DFT results

transition-state theory on optB88-vdW//r²SCAN+rVV10 predicts that the reaction N-H* + Ru(tmm)(CO)3 → N-Ru(CO)3(tmm·H)* (Ru(tmm)(CO)3 = tricarbonyl(trimethylenemethane)ruthenium) at a full inhibitor layer of pinacolborane (bound by HBpin + H* → BC6H12O2* + H2; 1.7 per nm²), less one molecule per cell, on amorphous Si3N4 with 4.3 NH2 and 4.3 NH per nm² (1.16 nm² cell, gas at 10 Pa) (remark: not checked against measurements; its edge-sharing tetrahedra may be unusually reactive; one patch of a glass that a learned potential made; the product can fall back, so it assumes a further step that takes 1 s; the slab has a lower form; with estimated vibrations) has a log10 of the net rate per site in s⁻¹, ignoring competing reactions (150 °C) of -9.1, a log10 of the net rate per site in s⁻¹, ignoring competing reactions (250 °C) of -9.9 and a log10 of the net rate per site in s⁻¹, ignoring competing reactions (350 °C) of -10.5. transition-state theory on rev-vdW-DF2//r²SCAN+rVV10 predicts that the reaction C6H9* + H2 → BuCCH + H* at a full inhibitor layer of 1-hexyne (bound by BuCCH → C6H9* + ½ H2; 6.1 per nm²) on bare Cu(111) (1.48 nm² cell, gas at 10 Pa) (remark: r2SCAN+rVV10 missed its lab check on layers' densities and losses; a higher saddle may lie on the way; a lower path may exist) has a log10 of the net rate per site in s⁻¹, ignoring competing reactions (150 °C) of -12.4, a log10 of the net rate per site in s⁻¹, ignoring competing reactions (250 °C) of -9.5, a log10 of the net rate per site in s⁻¹, ignoring competing reactions (350 °C) of -7.5 and a log10 of the net rate per site in s⁻¹, ignoring competing reactions (450 °C) of -6.0. transition-state theory on rev-vdW-DF2//r²SCAN+rVV10 gives the reaction Hf(NMe2)4 → C8H23HfN4* + H* (by C-H scission; Hf(NMe2)4 = tetrakis(dimethylamido)hafnium) at a full inhibitor layer of pinacolborane (bound by HBpin → BC6H12O2* + ½ H2; 2.7 per nm²), less one molecule per cell, on bare (110) face of tungsten (1.48 nm² surface unit cell, gas-phase pressure of 10 Pa) (remark: not checked against measurements; assumes that the H is carried off; other bonds change too; with estimated vibrations) a log10 of the net rate per site in s⁻¹, ignoring competing reactions (150 °C) of -2.2, a log10 of the net rate per site in s⁻¹, ignoring competing reactions (250 °C) of -3.1 and a log10 of the net rate per site in s⁻¹, ignoring competing reactions (350 °C) of -3.6. transition-state theory on HSE06-D3(BJ)//r²SCAN+rVV10 gives the reaction Ru(chd)(C6H5)* + H2 → RuH(C6H5)(chd·H)* on Cu2O(100) with 5.6 bridging OH per nm² (a model of copper's native oxide), carrying the product of Ru(C6H6)(chd) → C12H13Ru* + H* (by C-H scission, and then H2O leaves to the gas, taking the surface's OH with it) (1.43 nm² surface unit cell, gas-phase pressure of 10 Pa) (remark: not checked against measurements; a barrierless path may exist; a lower path may exist; the precursor's own reaction is doubtful; the product can fall back, so it assumes a further step that takes 1 s; with estimated vibrations) a log10 of the net rate per site in s⁻¹, ignoring competing reactions (150 °C) of -16.7, a log10 of the net rate per site in s⁻¹, ignoring competing reactions (250 °C) of -12.7, a log10 of the net rate per site in s⁻¹, ignoring competing reactions (350 °C) of -10.1 and a log10 of the net rate per site in s⁻¹, ignoring competing reactions (450 °C) of -8.4. transition-state theory on optB88-vdW//r²SCAN+rVV10 gives the reaction MoO2Cl2 → MoO2Cl* + Cl* at a full inhibitor layer of butylphosphonic acid (bound by BuPO3H2 → PC4H10O3* + H*; 2.8 per nm²), less one molecule per cell, on wurtzite-structure (B4) CoO(0001) with 5.7 bridging OH per nm², standing in for the native oxide of cobalt (1.40 nm² surface unit cell, gas-phase pressure of 10 Pa) (remark: not checked against measurements; the inhibitors move aside, over an unknown barrier; the product can fall back, so it assumes a further step that takes 1 s; this method nearly closes the oxide's gap; with estimated vibrations) a log10 of the net rate per site in s⁻¹, ignoring competing reactions (250 °C) of 4.1, a log10 of the net rate per site in s⁻¹, ignoring competing reactions (400 °C) of 3.6 and a log10 of the net rate per site in s⁻¹, ignoring competing reactions (550 °C) of 2.0. transition-state theory on HSE06-D3(BJ)//r²SCAN+rVV10 gives the reaction Ru(EtCp)* + H2 → RuH(EtCp)* + H* (with that H on an atom that held the fragment) on amorphous WO3 with 4.1 OH per nm² (a model of tungsten's native oxide), carrying the product of O-H* + Ru(EtCp)(dmpd) → O-Ru(EtCp)* + Hdmpd (1.46 nm² surface unit cell, gas-phase pressure of 10 Pa) (remark: not checked against measurements; its electronic state is in doubt; one patch of a glass that a learned potential made; the adsorbed and transition states count from slightly different forms of the surface; the precursor's own reaction is doubtful; the product can fall back, so it assumes a further step that takes 1 s; the reference surface relaxed to a lower form) a log10 of the net rate per site in s⁻¹, ignoring competing reactions (150 °C) of -15.2, a log10 of the net rate per site in s⁻¹, ignoring competing reactions (250 °C) of -14.3, a log10 of the net rate per site in s⁻¹, ignoring competing reactions (350 °C) of -13.7 and a log10 of the net rate per site in s⁻¹, ignoring competing reactions (450 °C) of -13.2. transition-state theory on optB88-vdW//r²SCAN+rVV10 predicts that the reaction O-H* + Ru(PhEt)(Et-chd) → O-Ru(Et-chd)(PhEt·H)* (Ru(PhEt)(Et-chd) = (1-ethyl-1,4-cyclohexadiene)(ethylbenzene)ruthenium) on alpha-cristobalite SiO2(101) with 4.9 surface hydroxyls per nm² present as single silanols (1.63 nm² surface unit cell, gas-phase pressure of 10 Pa) (remark: r2SCAN+rVV10 missed its lab check on sticking probabilities; a lower path may exist; the product can fall back, so it assumes a further step that takes 1 s; with estimated vibrations) has a log10 of the net rate per site in s⁻¹, ignoring competing reactions (150 °C) of -10.9, a log10 of the net rate per site in s⁻¹, ignoring competing reactions (250 °C) of -11.8, a log10 of the net rate per site in s⁻¹, ignoring competing reactions (350 °C) of -12.4 and a log10 of the net rate per site in s⁻¹, ignoring competing reactions (450 °C) of -12.8. transition-state theory on r²SCAN+rVV10 predicts that the reaction [C6H5O3P]H* + Hf(NMe2)4 → [C6H5O3P]Hf(NMe2)3* + HNMe2 (Hf(NMe2)4 = tetrakis(dimethylamido)hafnium) at a full inhibitor layer of phenylphosphonic acid (bound by PhPO3H2 + OH* → PC6H5O3* + H* + H2O; 3.3 per nm²), less one molecule per cell, on non-crystalline HfO2 with 6.7 surface OH groups per square nanometer (1.19 nm² surface unit cell, gas-phase pressure of 10 Pa) (remark: not checked against measurements; an upper limit; one patch of a glass that a learned potential made; the reference layer relaxed to a lower form; with estimated vibrations) has a log10 of the net rate per site in s⁻¹, ignoring competing reactions (150 °C) of 4.1, a log10 of the net rate per site in s⁻¹, ignoring competing reactions (250 °C) of 4.1 and a log10 of the net rate per site in s⁻¹, ignoring competing reactions (350 °C) of 4.0. transition-state theory on r²SCAN+rVV10 predicts that the reaction Ru(EtCp)* + H2 → RuH* + EtCpH on Si(100)-(2×1), with one H on each dimer atom, carrying the product of Si-H* + Ru(EtCp)(dmpd) → Si-Ru(EtCp)* + Hdmpd (1.18 nm² cell, gas at 10 Pa) (remark: not checked against measurements; other bonds change too; the product can fall back, so it assumes a further step that takes 1 s; the reference surface relaxed to a lower form; the saddle may be that of another motion) has a log10 of the net rate per site in s⁻¹, ignoring competing reactions (150 °C) of -4.2, a log10 of the net rate per site in s⁻¹, ignoring competing reactions (250 °C) of -3.4, a log10 of the net rate per site in s⁻¹, ignoring competing reactions (350 °C) of -2.7 and a log10 of the net rate per site in s⁻¹, ignoring competing reactions (450 °C) of -1.1. transition-state theory on r²SCAN+rVV10 gives the reaction Ru(tmm)(CO)3 → C7H5O3Ru* + H* (by C-H scission; Ru(tmm)(CO)3 = tricarbonyl(trimethylenemethane)ruthenium) at a full inhibitor layer of 1-octanethiol (bound by OctSH → C8H17S* + ½ H2; 5.7 per nm²), less one molecule per cell, on bare Ru(0001) (1.57 nm² cell, gas at 10 Pa) (remark: not checked against measurements; a higher saddle may lie on the way; assumes that the H is carried off; from a constrained structure, not a true saddle; the inhibitors move aside, over an unknown barrier; the reference layer relaxed to a lower form; the top may be a constrained point on the way into the layer; with estimated vibrations) a log10 of the net rate per site in s⁻¹, ignoring competing reactions (150 °C) of -16.1, a log10 of the net rate per site in s⁻¹, ignoring competing reactions (250 °C) of -13.4 and a log10 of the net rate per site in s⁻¹, ignoring competing reactions (350 °C) of -11.5. transition-state theory on rev-vdW-DF2//r²SCAN+rVV10 gives the reaction MoCl5 → MoCl4* + Cl* at a full inhibitor layer of 2,2,6,6-tetramethyl-3,5-heptanedione (enol) (bound by Hthd → C11H19O2* + ½ H2; 1.7 per nm²), less one molecule per cell, on bare TiN(100) (1.78 nm² cell, gas at 10 Pa) (remark: not checked against measurements; its electronic state is in doubt; the product can fall back, so it assumes a further step that takes 1 s; with estimated vibrations) a log10 of the net rate per site in s⁻¹, ignoring competing reactions (250 °C) of -0.4, a log10 of the net rate per site in s⁻¹, ignoring competing reactions (400 °C) of -0.2 and a log10 of the net rate per site in s⁻¹, ignoring competing reactions (550 °C) of 0.0. transition-state theory on r²SCAN+rVV10 predicts that the reaction [C6H6N]* + Ru(EtCp)2 → EtCp* + [C6H6N]Ru(EtCp) (Ru(EtCp)2 = bis(ethylcyclopentadienyl)ruthenium) at a full inhibitor layer of aniline (bound by aniline + OH* → C6H6N* + H2O; 2.7 per nm²) on amorphous MoO3 with 4.1 OH per nm² (a model of molybdenum's native oxide) (1.46 nm² cell, gas at 10 Pa) (remark: not checked against measurements; a structure isn't fully relaxed; from a constrained structure, not a true saddle; one patch of a glass that a learned potential made; the product can fall back, so it assumes a further step that takes 1 s; with estimated vibrations) has a log10 of the net rate per site in s⁻¹, ignoring competing reactions (150 °C) of -26.4, a log10 of the net rate per site in s⁻¹, ignoring competing reactions (250 °C) of -22.6 and a log10 of the net rate per site in s⁻¹, ignoring competing reactions (350 °C) of -18.5. transition-state theory on optB88-vdW//r²SCAN+rVV10 predicts that the reaction O-H* + SiMe2Cl2 → O-SiMe2Cl* + HCl (SiMe2Cl2 = dichlorodimethylsilane) on non-crystalline Al2O3 with 7.2 surface OH groups per square nanometer (1.11 nm² surface unit cell, gas-phase pressure of 10 Pa) (remark: r2SCAN+rVV10 missed its lab check on sticking probabilities; a lower path may exist; an adduct forms first, over the path's highest saddle; one patch of a glass that a learned potential made; the adsorbed product is no minimum; the slab has a lower form) has a log10 of the net rate per site in s⁻¹, ignoring competing reactions (150 °C) of 1.9, a log10 of the net rate per site in s⁻¹, ignoring competing reactions (250 °C) of 1.3, a log10 of the net rate per site in s⁻¹, ignoring competing reactions (350 °C) of 0.9 and a log10 of the net rate per site in s⁻¹, ignoring competing reactions (450 °C) of 0.7. transition-state theory on r²SCAN+rVV10 gives the reaction Hf(NMe2)4 → C8H23HfN4* + H* (by C-H scission; Hf(NMe2)4 = tetrakis(dimethylamido)hafnium) at a full inhibitor layer of butanethiol (bound by BuSH → C4H9S* + ½ H2; 7.0 per nm²) on bare (111) face of rhodium (0.99 nm² surface unit cell, gas-phase pressure of 10 Pa) (remark: not checked against measurements; a surface atom is drawn up, over an unknown barrier; from a constrained structure, not a true saddle; r2SCAN+rVV10's magnetism here may be an artefact; the final products' energy is unknown; with estimated vibrations) a log10 of the net rate per site in s⁻¹, ignoring competing reactions (150 °C) of -87.3, a log10 of the net rate per site in s⁻¹, ignoring competing reactions (250 °C) of -71.9 and a log10 of the net rate per site in s⁻¹, ignoring competing reactions (350 °C) of -61.4. transition-state theory on rev-vdW-DF2//r²SCAN+rVV10 predicts that the reaction Si(OH)(OtBu)3 → Si(OtBu)3* + OH* (Si(OH)(OtBu)3 = tris(tert-butoxy)(hydroxy)silane) at a full inhibitor layer of aniline (bound by aniline → C6H6N* + ½ H2; 2.6 per nm²) on bare (110) face of molybdenum (1.54 nm² surface unit cell, gas-phase pressure of 10 Pa) (remark: not checked against measurements; a product has no bond to the surface, and might desorb; an unconfirmed saddle; other bonds change too; the inhibitors move aside, over an unknown barrier; with estimated vibrations) has a log10 of the net rate per site in s⁻¹, ignoring competing reactions (150 °C) of -31.4, a log10 of the net rate per site in s⁻¹, ignoring competing reactions (250 °C) of -26.1 and a log10 of the net rate per site in s⁻¹, ignoring competing reactions (350 °C) of -22.5. transition-state theory on r²SCAN+rVV10 predicts that the reaction [C4H9S]* + Ru(EtCp)2 → EtCp* + [C4H9S]Ru(EtCp) (Ru(EtCp)2 = bis(ethylcyclopentadienyl)ruthenium) at a full inhibitor layer of butanethiol (bound by BuSH + OH* → C4H9S* + H2O; 5.5 per nm²) on (0001) facet of wurtzite-type ZnO bearing 5.6 bridging hydroxyl (OH) groups per square nanometer (1.44 nm² surface unit cell, gas-phase pressure of 10 Pa) (remark: not checked against measurements; from a constrained structure, not a true saddle; the final products' energy is unknown; the polar slab has an unscreened field; with estimated vibrations) has a log10 of the net rate per site in s⁻¹, ignoring competing reactions (150 °C) of -97.0, a log10 of the net rate per site in s⁻¹, ignoring competing reactions (250 °C) of -78.6 and a log10 of the net rate per site in s⁻¹, ignoring competing reactions (350 °C) of -66.1.